{"formula": "the reaction Rh(CH2CHCH2)3* → Rh(CH2CHCH2)2* + CH2CHCH2* on Rh(100)", "xc": "optB88-vdW//rev-vdW-DF2", "remark": "the same calculation in rev-vdW-DF2 missed its lab check; a bond is so stretched that an adsorbate may be little more than its pieces; the path may not begin at the reactant's pose; it probably has a faster way to split; the saddle is mainly another motion than the bond's breaking", "activation barrier from the adsorbed reactant [eV]": 0.04}
{"formula": "monoclinic HfO₂(001) sandwiched between Ti₃AlC(001) electrodes", "case": "O atom (bonded to 3 Hf at 2.06 to 2.36 Å and 1 Ti at 2.26 Å; 3.9 Å from the defect's centre; 3.1 Å into the monoclinic HfO2(001) from the electrode's outer plane) at Cl on C's site (0.8 Å into the electrode from the electrode's outer plane) in a stack", "xc": "r²SCAN ΔSCF", "remark": "atoms' shifts narrowly missed their lab check; one small model of the interface; includes a wider rearrangement of the stack; the stack's own moments are left out", "core-level O 1s binding-energy shift (relative to the same atom without the defect) [eV]": 0.21}